Calculated properties

formula, theory, remark, barrier for exchange with a surface atom [eV]
one Ti adatom on strained Cu(110) (εxx = εyy = +3%), r2SCAN+rVV10, "not checked against measurements; the adatom is metastable, as it's lower once it enters or rearranges the surface; a lower route may have been missed", 0.309
one Mn adatom on strained Ti(0001) (εxx = εyy = +3%), RPBE, not checked against measurements; functionals disagree on its spin, 0.938